Simulation summary

GeSe, freestanding sheet, uniaxial ε = +0.75% along the shortest lattice translation by DFT-LDA => calculated energy band gap 0.9 eV
Cd3ZnTe2Se2 (space group Cmm2), +0.5% biaxial strain in the (010) plane by PBE0@PBE => calculated energy band gap 1.9 eV